Q: What does r2SCAN meta-GGA give for a TlMg₃Zn₈Te₁₂(100) slab in P1?
A: The surface energy σ is 0.31 J m-2.

Q: What does r2SCAN meta-GGA give for a Li₃GdI₆(110) slab in C2/m?
A: The surface energy σ is 0.11 J m-2.

Task: estimate the r²SCAN+rVV10 result for the (210) surface of Sr3BN3 in P4/mmm.
Answer: surface energy σ 0.89 J m-2

Q: What does r2SCAN meta-GGA give for a Zr₂Ag₂Al(310) slab in P4/mbm?
A: The surface energy σ is 1.53 J m-2.